Ca3La2Sn4 (space group P21/c) / r2SCAN / electrons per atom (filled shells, Sn 5p) 3.5 / band centre from the valence band top (filled shells, Sn 5p) -1.67 eV